Simulation summary

r2SCAN+rVV10 run on SeTe [C2/m], under biaxial strain of -2% in the (001) plane finished: mean density of states in a window of roughly ±0.2 eV centred on E_F = 0.248 states/eV per atom, mean magnitude of the group velocity on the Fermi surface = 8.168 10⁵ m/s
r2SCAN run on B20 MnSi finished: mean density of states in a window of roughly ±0.2 eV centred on E_F = 0.252 states/eV per atom, degree of spin polarisation around E_F = -48.21 %, maximum local spin moment = 2.264 Bohr magnetons [measured: ordered moment 0.4 μB (B20, for Mn, approximate, low-temperature helical phase)]
HISS run on ScOs2 [Fd-3m] finished: mean density of states in a window of roughly ±0.2 eV centred on E_F = 0.686 states/eV per atom, elastic stiffness constant C11 = 228.9 GPa, elastic stiffness constant C12 = 289.9 GPa, elastic stiffness constant C44 = 74.46 GPa
LDA+U run on IrPd2AgO6 [R3] finished: mean density of states in a window of roughly ±0.2 eV centred on E_F = 0.666 states/eV per atom
mBEEF run on Zr2MnZn [P4/mmm], at 7.5 GPa finished: mean density of states in a window of roughly ±0.2 eV centred on E_F = 0.675 states/eV per atom, mean magnitude of the group velocity on the Fermi surface = 3.822 10⁵ m/s
PBEsol run on ZnSnBi2 [I-42d] finished: mean density of states in a window of roughly ±0.2 eV centred on E_F = 0.105 states/eV per atom
r2SCAN run on In3Al2N4As [Imm2], +1.6% biaxial strain in the (001) plane, other dimensions held finished: mean density of states in a window of roughly ±0.2 eV centred on E_F = 0.083 states/eV per atom, strain energy per atom = 6.653 meV per atom, ⟨σ_∥⟩ (tension positive) = 4.379 GPa
r2SCAN run on Zr2GaB [R-3m], under biaxial strain of -1% in the (11-20) plane finished: mean density of states in a window of roughly ±0.2 eV centred on E_F = 0.415 states/eV per atom, mean magnitude of the group velocity on the Fermi surface = 5.224 10⁵ m/s, strain energy per atom = 2.565 meV per atom, ⟨σ_∥⟩ (tension positive) = -2.255 GPa
PBEsol run on TiRuCN [R3m] finished: mean density of states in a window of roughly ±0.2 eV centred on E_F = 0.688 states/eV per atom, mean magnitude of the group velocity on the Fermi surface = 2.342 10⁵ m/s
r2SCAN-L run on Ta8Hg [I4/mmm] finished: mean density of states in a window of roughly ±0.2 eV centred on E_F = 0.815 states/eV per atom
BLYP run on Lu2O [P-3m1] finished: mean density of states in a window of roughly ±0.2 eV centred on E_F = 1.052 states/eV per atom, mean magnitude of the group velocity on the Fermi surface = 2.841 10⁵ m/s
PBEsol run on YScGa6 [P4/mmm] finished: mean density of states in a window of roughly ±0.2 eV centred on E_F = 0.395 states/eV per atom
LDA run on V5Se4 [I4/m], +4.5% uniaxial deformation along [100] finished: mean density of states in a window of roughly ±0.2 eV centred on E_F = 0.777 states/eV per atom
OFR2 run on FeTi2Ga2 [P4/mbm], under biaxial strain of +1.5% in the (001) plane finished: mean density of states in a window of roughly ±0.2 eV centred on E_F = 0.613 states/eV per atom, degree of spin polarisation around E_F = 5.98 %, maximum local spin moment = 2.031 Bohr magnetons
r2SCAN+rVV10 run on WPtS3Te [P3m1] finished: mean density of states in a window of roughly ±0.2 eV centred on E_F = 0.395 states/eV per atom
LDA run on MgIn3 [Pm-3m] finished: mean density of states in a window of roughly ±0.2 eV centred on E_F = 0.370 states/eV per atom